DFT results

Task: estimate the r²SCAN result for the (10-11) surface of ScFe6Ge6 [P6/mmm] (3.8 Å film) (remark: not the ground state).
Answer: electronic density of states near the Fermi level (within about 0.2 eV) 0.631 states/eV per atom, spin polarization ratio near the Fermi energy 14.57 % and largest atomic spin magnetic moment 3.023 Bohr magnetons

Q: What does r2SCAN+D3(BJ) give for NbWS4 [Cm]?
A: The electronic density of states near the Fermi level (within about 0.2 eV) is 0.408 states/eV per atom.

Q: What does GGA-PBEsol give for the (0 0 1) monoclinic Pt2AuAg8 surface [C2/m, No. 12] (t_film = 18.3 Å)?
A: The electronic density of states near the Fermi level (within about 0.2 eV) is 0.325 states/eV per atom.

Q: What does optB86b-vdW give for monoclinic Pd2Au2Ag3 [C2/m, No. 12]?
A: The electronic density of states near the Fermi level (within about 0.2 eV) is 0.312 states/eV per atom.

Task: estimate the r²SCAN result for the (1 1 0) tetragonal Rh2ZnGe surface [P4/mmm, No. 123] (t_film = 8.5 Å) (remark: doubtful).
Answer: electronic density of states near the Fermi level (within about 0.2 eV) 0.414 states/eV per atom

Q: What does r2SCAN+SOC give for the (1 1 0) tetragonal Mg4Sc3Ag surface [P4/mmm, No. 123] (t_film = 7.4 Å)?
A: The electronic density of states near the Fermi level (within about 0.2 eV) is 1.074 states/eV per atom.

Task: estimate the r2SCAN+rVV10 result for the (11-20) trigonal TiNbNi2Zn2 surface [P-3m1, No. 164] (t_film = 8.5 Å).
Answer: electronic density of states near the Fermi level (within about 0.2 eV) 0.869 states/eV per atom

Task: estimate the SG4 result for the (1 0 0) tetragonal Ni3GeSe4 surface [I-42m, No. 121] (t_film = 13.4 Å).
Answer: electronic density of states near the Fermi level (within about 0.2 eV) 0.725 states/eV per atom

Q: What does r²SCAN give for the (11-20) trigonal CuZnTe2 surface [P3m1, No. 156] (t_film = 6.2 Å)?
A: The electronic density of states near the Fermi level (within about 0.2 eV) is 0.738 states/eV per atom.

Task: estimate the HISS result for a 2D form of 2H-niobium ditelluride (layer count 2).
Answer: electronic density of states near the Fermi level (within about 0.2 eV) 0.785 states/eV per atom

Task: estimate the HSE06 result for the (11-20) hexagonal Ti4AuInC2 surface [P-6m2, No. 187] (t_film = 6.1 Å).
Answer: electronic density of states near the Fermi level (within about 0.2 eV) 0.402 states/eV per atom

Task: estimate the PBEsol+SOC result for the (1 0 0) tetragonal DyMn2Ge2 surface [I4/mmm, No. 139] (t_film = 7.8 Å).
Answer: electronic density of states near the Fermi level (within about 0.2 eV) 1.850 states/eV per atom, largest atomic spin magnetic moment 4.488 Bohr magnetons and largest magnitude of the atomic orbital moment μL 2.790 Bohr magnetons

Q: What does GGA-PBEsol give for a (110) thin film of YScAgCu (thickness ≈ 10 Å, Lu substituted for the outermost Y)?
A: The electronic density of states near the Fermi level (within about 0.2 eV) is 0.921 states/eV per atom.

Task: estimate the GGA-PBEsol result for tetragonal Ti3Ag [P4/nmm, No. 129].
Answer: electronic density of states near the Fermi level (within about 0.2 eV) 1.127 states/eV per atom

Q: What does optB88-vdW give for a (001) thin film of Cu3Sn (thickness ≈ 10 Å)?
A: The electronic density of states near the Fermi level (within about 0.2 eV) is 0.365 states/eV per atom.

Q: What does GGA-PBEsol give for a (101) thin film of Zr2TiZn3 (approx. thickness: 12 Å, orientation: {310} (parent cubic basis), substitution: Cu for outermost Zn) (remark: doubtful: the cells may be in different spin or electronic states, so their differences needn't come from the stated change)?
A: The electronic density of states near the Fermi level (within about 0.2 eV) is 0.877 states/eV per atom.

Task: estimate the GGA-PBEsol result for the (10-10) rhombohedral Ru5Ni surface [R32, No. 155] (t_film = 5.3 Å).
Answer: electronic density of states near the Fermi level (within about 0.2 eV) 1.633 states/eV per atom

Q: What does r²SCAN give for the (10-10) hexagonal Zr6PdSe2 surface [P-62m, No. 189] (t_film = 12.9 Å)?
A: The electronic density of states near the Fermi level (within about 0.2 eV) is 0.920 states/eV per atom.

Q: What does GGA-PBEsol give for the (1 0 0) tetragonal YPd2Si2 surface [I4/mmm, No. 139] (t_film = 6.1 Å)?
A: The electronic density of states near the Fermi level (within about 0.2 eV) is 0.649 states/eV per atom.

Q: What does GGA-PBEsol give for the (1 0 0) monoclinic Ga5Al7 surface [C2/m, No. 12] (t_film = 6.6 Å) (remark: doubtful)?
A: The electronic density of states near the Fermi level (within about 0.2 eV) is 0.498 states/eV per atom.

Task: estimate the r2SCAN+rVV10 result for tetragonal Ta3WMo2 [P4/mmm, No. 123].
Answer: electronic density of states near the Fermi level (within about 0.2 eV) 0.696 states/eV per atom

Task: estimate the r²SCAN result for the (010) surface of WTi2VC4 [C2/m] (4.5 Å film).
Answer: electronic density of states near the Fermi level (within about 0.2 eV) 0.463 states/eV per atom

Q: What does r2SCAN+D4 give for the (0001) rhombohedral Ag2Al3 surface [R-3m, No. 166] (t_film = 10.8 Å)?
A: The electronic density of states near the Fermi level (within about 0.2 eV) is 0.372 states/eV per atom.

Q: What does r2SCAN+rVV10 give for the (0 1 0) orthorhombic Nb5Cr surface [Cmmm, No. 65] (t_film = 13.4 Å)?
A: The electronic density of states near the Fermi level (within about 0.2 eV) is 1.143 states/eV per atom.

Task: estimate the r2SCAN+SOC result for the (11-20) rhombohedral MgSc4AgZn2 surface [R-3m, No. 166] (t_film = 7.2 Å).
Answer: electronic density of states near the Fermi level (within about 0.2 eV) 1.088 states/eV per atom

Q: What does HSE06 give for the (0 0 1) monoclinic EuGa surface [C2/m, No. 12] (t_film = 5.2 Å)?
A: The electronic density of states near the Fermi level (within about 0.2 eV) is 0.626 states/eV per atom, the spin polarization ratio near the Fermi energy is -25.72 % and the largest atomic spin magnetic moment is 7.070 Bohr magnetons.

Task: estimate the GGA-PBEsol result for the (0 1 0) orthorhombic HfCrSi surface [Pnma, No. 62] (t_film = 6.8 Å).
Answer: electronic density of states near the Fermi level (within about 0.2 eV) 0.708 states/eV per atom

Task: estimate the HSE06 result for a (110) thin film of W2Mo3 (thickness ≈ 9 Å).
Answer: electronic density of states near the Fermi level (within about 0.2 eV) 0.567 states/eV per atom

Q: What does HSE06 give for the (110) surface of V5Al4 [I4/mmm] (6.1 Å film)?
A: The electronic density of states near the Fermi level (within about 0.2 eV) is 0.546 states/eV per atom.

Q: What does GGA-PBEsol give for orthorhombic Rb2TiF5 [Immm, No. 71]?
A: The electronic density of states near the Fermi level (within about 0.2 eV) is 0.340 states/eV per atom, the spin polarization ratio near the Fermi energy is 100 % and the largest atomic spin magnetic moment is 0.760 Bohr magnetons.

Task: estimate the r2SCAN+rVV10 result for the (10-10) hexagonal Ti3In3Al2 surface [P-62m, No. 189] (t_film = 19.2 Å).
Answer: electronic density of states near the Fermi level (within about 0.2 eV) 0.627 states/eV per atom

Task: estimate the HSE06 result for tetragonal Ni3Si (trinickel silicide) [I4/mmm, No. 139].
Answer: electronic density of states near the Fermi level (within about 0.2 eV) 0.521 states/eV per atom